ordered HfSTe₀.₂₅Se₀.₇₅, two-dimensional structure; PET-MAD-S 1.6 (machine-learned potential) (remark: doubtful: the cell and its end members may not have kept one structure); alloy formation energy referenced to the corresponding HfSSe and HfSTe sheets -1.142 meV atom⁻¹